| compound | symmetry | case | functional | remark | formation energy E_f [eV] |
|---|---|---|---|---|---|
| TaNb2Mo2Si10 | No. 69 | neutral Nb_Mo, 45-atom cell, from the pure elements | r²SCAN | - | 0.02 |
| Ga7P4As2Sb | No. 8 | neutral V_Ga (site 7 of 7), 42-atom cell, from the pure elements | r²SCAN | - | 4.38 |
| CoNi2AgAl4 | No. 123 | neutral Ni_Ag, 32-atom cell, from the pure elements | r²SCAN | - | -1.33 |
| Mg2AuIn | No. 123 | neutral V_Mg, 32-atom cell, from the pure elements | optB88-vdW | doubtful: it includes the strain energy of another functional's geometry | 0.97 |
| Au3In4 | No. 12 | neutral V_In (6-fold site), 28-atom cell, Au-rich | HSE | doubtful: it includes the strain energy of another functional's geometry | 1.21 |
| AcOBr | No. 129 | neutral V_Br, 24-atom cell, from the pure elements | r²SCAN | - | 4.41 |
| Sb6S2Se3Te4 | No. 1 | neutral V_Se (site 2 of 3), 30-atom cell, from the pure elements | PET-OMat-S+D3(BJ) (machine-learned potential) | - | 1.49 |
| C14 Be2W | - | neutral V_W, 36-atom cell, Be-rich | SOGGA | doubtful: it includes the strain energy of another functional's geometry | 3.63 |
| W2TiSi2C5 | No. 156 | neutral V_W (site 1 of 2), 40-atom cell, from the pure elements | HSE | doubtful: it includes the strain energy of another functional's geometry | 2.02 |
| In2GaAl2N5 | No. 119 | neutral Al_In, 50-atom cell, from the pure elements | PET-MAD-S 1.6 (machine-learned potential) | - | -3.07 |
| FrTl2Cl3 | I4/mmm | neutral Tl-on-Fr antisite, 30-atom cell, from the pure elements | HSE | doubtful: it includes the strain energy of another functional's geometry | 1.66 |
| SrScAgSSe2 | No. 63 | neutral Li_i, 36-atom cell, from the pure elements | PET-OMAD-S (machine-learned potential) | - | -0.35 |
| SnSi7Ge8 | P3m1 | neutral Sn-on-Si antisite (site 1 of 3), 32-atom cell, from the pure elements | MACE-MPA-0 (machine-learned potential) | - | 0.29 |
| Ba3CaSn2O9 | No. 164 | neutral V_Ba (site 1 of 2), 30-atom cell, from the pure elements | r²SCAN | - | 10.47 |
| InGa4Al3N8 | No. 8 | neutral V_Al (site 2 of 3), 32-atom cell, from the pure elements | GGA-PBEsol | - | 9.24 |
| CsBa2Nb3O10 | P4/mmm | neutral Ba vacancy, 32-atom cell, from the pure elements | SCAN | doubtful: it includes the strain energy of another functional's geometry | 9.97 |